r2SCAN+rVV10 gives rhombohedral KMgBr3 (R-3) a cell volume per atom of 31.1 Å3/atom. r2SCAN, of the electrons alone, at long wavelengths gives monoclinic TiGeO4 (P2/c) a birefringence of 0.123 and a n of 2.345. a learned potential, on a structure that the potential relaxed and DFT didn't predicts that tetragonal Li2Pd5CuH7 (P4/mmm) has a MLIP-relaxed volume (no DFT relaxation) of 8.28 Å3/atom, a MLIP formation energy (MLIP-relaxed structure, no DFT relaxation) of -0.181 eV/atom and a MLP-predicted formation energy with respect to competing phases for a structure relaxed by the MLP only, without DFT of 51 meV per atom. r2SCAN with the gap of HSE06, with independent particles gives orthorhombic Y3Ta3NiOsIr4Sb6 (Pmm2) an imaginary refractive index k of the film at 365 nm of 2.53 and a real part of the film's complex refractive index at 365 nm of 3.85.